Calculated properties

According to optB88-vdW//rev-vdW-DF2, the reaction Ru(chd)(CO)3* → Ru(cyclo[CH2CHCHCHCHCH])(CO)3* + H* on Ru(0001) precovered with 7.5 CO per nm² (1.59 nm² cell, chd: 1,3-cyclohexadiene) (remark: this method puts whole depositions too far uphill) has a reaction energy (each species adsorbed separately) of 0.20 eV.
At the optB88-vdW//rev-vdW-DF2 level, the reaction CCHO* + O* → CCO* + OH* on Mo(111) (remark: not checked against measurements) shows a reaction energy (each species adsorbed separately) of 0.42 eV.
According to HSE06-D3(BJ)//r2SCAN+rVV10, the reaction Mo(CO)6 → Mo(CO)5* + CO at a full inhibitor layer of acetylacetone (enol) (bound by Hacac + NH2* → C5H7O2* + NH3; 3.4 per nm²), less one molecule per cell, on a-Si3N4 slab terminated by NH2 (4.3 nm⁻²) and NH (4.3 nm⁻²) (1.16 nm² cell) (remark: not checked against measurements; its edge-sharing tetrahedra may be unusually reactive; one patch of a glass that a learned potential made; the slab has a lower form) has a reaction energy (from the separated reactants to the adsorbed products) of 1.03 eV and a reaction energy (from the separated reactants to the separated products) of 1.16 eV.
At the optB88-vdW//r2SCAN+rVV10 level, the reaction Si-H* + SiMe3(NMe2) → Si-NMe2* + SiHMe3 (SiMe3(NMe2) = (dimethylamino)trimethylsilane) on Si(110) surface with each topmost Si atom capped by one hydrogen atom (1.25 nm² cell) (remark: not checked against measurements) shows a reaction energy (from the separated reactants to the adsorbed products) of -0.28 eV, a reaction energy (from the separated reactants to the separated products) of 0.16 eV and a desorption energy of the gaseous product of 0.44 eV.
At the r2SCAN+rVV10 level, the reaction O-H* + Ru(tmm)(CO)3 → O-Ru(CO)3(tmm·H)* (Ru(tmm)(CO)3 = tricarbonyl(trimethylenemethane)ruthenium) at a full inhibitor layer of butyltrihydroxysilane (bound by Si(nBu)(OH)3 → SiC4H11O3* + H*; 2.8 per nm²), less one molecule per cell, on methyl-functionalized amorphous SiO2 (model of SiOCH) with 2.8 Si-CH3/nm² and 1.4 OH/nm² (1.45 nm² cell) (remark: not checked against measurements; a surface atom is drawn up, over an unknown barrier; one patch of a glass that a learned potential made; the slab may have a lower form) shows a reaction energy (from the separated reactants to the adsorbed products) of -0.27 eV.
At the r2SCAN+rVV10 level, the reaction [C2H5O]* + HfCl4 → Cl* + [C2H5O]HfCl3 at a full inhibitor layer of ethanol (bound by EtOH → C2H5O* + ½ H2; 6.7 per nm²) on clean W(110) (1.48 nm² cell) (remark: not checked against measurements; the separated products may be too high) shows a reaction energy (from the separated reactants to the separated products) of -0.57 eV.
At the rev-vdW-DF2 level, Al(CH3)3I* → Al(CH3)2I* + CH3* on Al/Sc-terminated Al3Sc(111) (remark: this method puts whole depositions too far uphill; an adsorbate has partly split) shows a reaction energy (each species adsorbed separately) of -0.38 eV.
At the r2SCAN+rVV10//rev-vdW-DF2 level, the surface reaction CHC(ads) + O(ads) → C2(ads) + OH(ads) on Co(0001) (remark: not checked against measurements) shows a reaction energy (each species adsorbed separately) of 0.47 eV.